Compound	Case	Method	Remark	Result
SiH4 adsorbed on bare C54-TiSi2(001)	coverage 0.64 per nm², intact	RPBE	the thin slab distorts; the surface is metastable, as it has a lower form	d_min(H_ads-Ti_surf) 1.87 Å
atomic H adsorbed on bare TiN(111), ending in Ti	θ = 1.08 nm⁻²	rev-vdW-DF2	-	d_min(H_ads-Ti_surf) 1.98 Å
CH4 on clean anatase TiO2(101)	not dissociated, surface concentration 0.86E14 cm-2	r2SCAN+rVV10	-	d_min(H_ads-Ti_surf) 2.60 Å; largest change in C-H bond length on adsorption 0.004 Å
H_ad on the Si/Ti-terminated (0001) facet of Ti5Si3	-	rev-vdW-DF2	the program warned about an electronic state	d_min(H–Ti), adsorbate H to surface Ti 1.95 Å